Crystal; System; Functional; Remark; Result
the reaction Al(CH3CH(CH2)CH3)2(acac)* → Al(CH3CH(CH2)CH3)(acac)* + CH3CH(CH2)CH3* on Al-terminated NiAl(100); acac: acetylacetonate; harmonic transition-state theory on RPBE//rev-vdW-DF2; -; "log10(k_f/s⁻¹) at 200 °C 6.9; log10(k_f/s⁻¹) at 300 °C 7.9; log10(k_f/s⁻¹) at 400 °C 8.6; log10 of the reverse reaction rate per site in s⁻¹ at unit coverages and 300 °C 0.0; log10 of the reaction probability per gas-surface collision at 300 °C -4.3"
decomposition CHCHCHCHCHCCHCH* → CHCHCHCHCCHCH* + CH* on CuAl(001) in its η2 phase (Al/Cu-terminated, axes b < c < a); -; harmonic transition-state theory on rev-vdW-DF2; this method missed its lab check on barriers; "log10(k_f/s⁻¹) at 200 °C -3.5; log10(k_f/s⁻¹) at 300 °C -0.7; log10(k_f/s⁻¹) at 400 °C 1.3; log10 of the reverse reaction rate per site in s⁻¹ at unit coverages and 300 °C 2.4"